Q: What does PBE give for cubic aluminum (Al) (space group No. 229) (remark: doubtful)?
A: The mean Fermi velocity is 15.89 10⁵ m/s.

Task: estimate the LDA result for cubic cesium lead fluoride (space group No. 221) ((001) in-plane biaxial strain of +2%, no out-of-plane cell relaxation) (remark: without LO-TO splitting).
Answer: highest zone-center phonon 237 cm⁻¹